When Ir6 cluster adsorbed on clean TiN(100) (lowest form found, unreacted with the surface) is calculated with RPBE (remark: the same calculation in r2SCAN+rVV10 missed its lab check; a larger cell may hold a lower, longer shape), the binding energy per atom against isolated adatoms (positive if bound) is 1.12 eV, the energy to detach one atom as an isolated adatom is 1.51 eV, the energy per atom relative to the bulk metal is 1.51 eV, the binding energy per atom against free atoms (positive if bound) is 5.02 eV, the energy to split into adsorbed clusters of 4 and 2 atoms is 1.83 eV and the energy to split into adsorbed clusters of 3 and 3 atoms is 1.62 eV.
We ran r²SCAN+rVV10 on an inhibitor layer of CF3C2H4SH (bound by CF3C2H4SH + OH* → C3H4SF3* + H2O) on amorphous Al2O3 with 7.2 OH per nm² (1.11 nm² cell) (remark: this method missed its lab check on layers' densities and losses; one patch of a glass that a learned potential made; the full layer is unfavourable at 200 °C and 100 Pa; the slab has a lower form) and found that its reaction energy per added molecule (from 1.8 to 2.7 per nm²) is 0.21 eV and its reaction energy per added molecule (from 2.7 to 3.6 per nm²) is 0.49 eV.